| Compound | Symmetry | Case | Functional | κ<sub>L</sub> ∥ a (within one 100 nm grain) [W/m·K] | κ<sub>L</sub> ∥ b (within one 100 nm grain) [W/m·K] | Lattice thermal conductivity along the c axis within a single 100 nm grain [W/m·K] |
|---|---|---|---|---|---|---|
| Sr<sub>7</sub>Os<sub>4</sub>O<sub>19</sub> | C2/m, No. 12 | at 600 K | DFT (r2SCAN) | 0.90 | 1.3 | 1.1 |
| MgNiSiO<sub>4</sub> | Pnma, No. 62 | at 600 K | r2SCAN+U | 3.1 | 4.5 | 4.9 |